Computed values

| formula | symmetry | theory | remark | E_f [eV/atom] |
|---|---|---|---|---|
| In6N5P | Cm | PET-OMat-S (machine-learned potential) | - | 0.06 |
| HfCaO₂F₂ | #160 | r2SCAN | doubtful: it includes the strain energy of another functional's geometry | -3.84 |
| BiGa | #221 | PBEsol | - | 0.10 |
| CuZnW2O8 | P2 | PBEsol | - | -1.78 |